First-principles data

## reaction Ru(PhEt)(chd)* → Ru(cyclo[CH2CHCHCHCHCH])(PhEt)* + H* on Ru(10-15), PhEt: ethylbenzene, chd: 1,3-cyclohexadiene
RPBE//rev-vdW-DF2 results
remark: this method puts whole depositions too far uphill; a bond is so stretched that an adsorbate may be little more than its pieces
reaction energy (each species adsorbed separately): 0.03 eV

## gaseous SeHEt, name: ethylhydridoselenium
r²SCAN-D4//ωB97X-D3(BJ) results
remark: this method's mean absolute error is over its lab check's limit
vertical ionization energy: 8.73 eV

## Rh atom dissolved interstitially in amorphous Al2O3, charge +2, Fermi level at mid-gap, mean over cells' lowest sites
r2SCAN meta-GGA results
remark: not checked against measurements; a learned potential made the glass
solution energy (against bulk Rh): 3.71 eV
solution energy (against a free Rh atom): -1.69 eV

## pristine molybdenum (110) substrate, surface Mo atom (bonded to 10 Mo, and to Si of the adsorbate; 0.1 Å below the adsorbate-free surface's top heavy atom) beside reacted Si2Cl6 (split into 2 × ClSi (on Mo) and 4 × Cl (on Mo)), coverage 0.89 per nm²
r²SCAN+rVV10 results
remark: other products may be lower
shortest bond length Mo-Mo: 2.60 Å
longest bond length Mo-Mo: 3.17 Å
bond length Mo-Si (to the adsorbate): 2.43 Å

## low-density amorphous InGaZnO4 (5.24 g/cm³), Ga atom (bonded to 4 O; 3.05 Å from the defect) at an O vacancy (charge +2; the missing O was bonded to 2 Ga and 1 Zn; nearest metals Zn at 2.8 Å, Ga at 3.0 Å, Ga at 3.1 Å, Ga at 3.1 Å and Zn at 3.1 Å)
r2SCAN meta-GGA results
remark: such values missed their lab check; a learned potential made the glass; includes a lasting rearrangement of the glass
quadrupole coupling C_Q of ⁷¹Ga: -21.0 MHz
field-gradient asymmetry η: 0.38

## gas-phase ion-pair formation e⁻ + Ge(O)Me → GeMe⁺ + O⁻ + e⁻
ωB97M-V//ωB97X-D3(BJ) results
remark: not checked against measurements
thermochemical threshold energy at 0 K: 9.96 eV

## interstitial O at the Σ5 (310)[001] symmetric tilt grain boundary in θ-CuAl2, one solute atom per 0.91 nm²
RPBE results
remark: not checked against measurements
Rice-Wang change in the work of separation per solute atom (negative if embrittling) (solute left where the cleavage finds it): 0.00 eV

## gaseous IrO2F2, name: difluorodioxoiridium
PBE0-D3(BJ)//ωB97X-D3(BJ) results
remark: not checked against measurements; the double hybrid and the other functionals disagree
anion vertical detachment energy: 5.00 eV

## CO adsorbed on bare β-Ga2O3(010), coverage 0.73 per nm², intact
ωB97M-V//r²SCAN+rVV10 results
remark: the surface is metastable, as it has a lower form; a bond of the surface opens
adsorption energy (negative if bound): -1.20 eV

## gas-phase elimination of an atomic chlorine anion from IrCl(PF3)⁻ to leave Ir(PF3)
ωB97M-V//ωB97X-D3(BJ) results
remark: not checked against measurements
dissociation energy at 0 K: 3.19 eV

## gas-phase EI fragmentation RhF2(OH) + e⁻ → [RhF(OH)]⁺ + F + 2e⁻
CCSD(T)//ωB97X-D3(BJ) results
remark: not checked against measurements
thermochemical threshold energy at 0 K: 12.98 eV

## process e⁻ + CH2(SiCl3)2 → SiCl3CH2⁻ + SiCl3 (DEA, gas phase), parent molecule: bis(trichlorosilyl)methane
ωB97M-V//ωB97X-D3(BJ) results
remark: not checked against measurements
thermochemical threshold energy at 0 K: 1.84 eV